At the DFT (LDA) level, a sheet of BiGeSbSe4 (No. 160) (layer count 1) shows an E_f of -0.26 eV/atom. At the DFT-PBEsol level, Cd2PdPtSc4Zn4 (No. 8) shows an E_f of -0.51 eV/atom.